First-principles data

| crystal | symmetry | method | result |
|---|---|---|---|
| monoclinic ZrSn(PO$_{4}$)$_{2}$ | C2/m | r²SCAN | valence-band hole effective mass at an angle of 18° to c 0.95 mₑ; hole effective mass along [010] 2.5 mₑ; m$_{h}$ at 18° to the (100) plane normal 3.2 mₑ |
| orthorhombic TiFe$_{3}$ | Cmcm | r²SCAN | formation energy from the elements -0.1 eV per atom |
| trigonal NaInTaCl$_{6}$ | P-31c | r2SCAN+rVV10 | energy above hull (E$_{hull}$) 99 meV atom⁻¹; atomization energy per atom 3.77 eV per atom; mass per unit volume 3.45 g/cm³; formation enthalpy with spin-orbit coupling -1.543 eV per atom |
| orthorhombic Sc$_{4}$TeSe$_{2}$ | Cmcm | r²SCAN | closest Sc–Se contact distance 2.58 Å; closest Sc–Te contact distance 2.92 Å |
| CuS2Cl6 | P-1 | r2SCAN+rVV10 | formation energy from the elements -0.4 eV per atom |
| trigonal SrIrV$_{2}$O$_{8}$ | P-3m1 | r²SCAN | computed SOC-corrected band gap 0.00 eV |
| BaCrUO6 | C2 | r2SCAN+U | effective mass of electrons 5.50 mₑ |
| monoclinic C$_{2}$H$_{4}$LiN$_{5}$O$_{6}$ | C2/c | r2SCAN+rVV10 | EFG tensor eigenvalue V$_{zz}$ for Li 0.082 ×10²¹ V/m²; EFG asymmetry parameter η at the Li site 0.64; magnitude of e²qQ/h at the Li site 0.080 MHz; highest NQR transition frequency for Li 0.042 MHz; EFG tensor eigenvalue V$_{zz}$ for C 1.39 ×10²¹ V/m²; EFG asymmetry parameter η at the C site 0.09 |